| formula | case | functional | remark | ⁶⁹Ga isotropic hyperfine coupling [MHz] | ⁶⁹Ga anisotropic hyperfine parameter b (A∥ = a + 2b) [MHz] |
|---|---|---|---|---|---|
| wurtzite GaN | Ca substitutional on Ga next to a Sn substitutional on Ga, charge +1, spin 1/2, about C1 symmetry, nucleus: Ga with 4 N at 1.92 to 1.95 Å, 1.95 Å from the atom with the most spin | PBEsol on HSE06 geometries | the isotropic part lacks core polarization | -56.8 | 2.28 |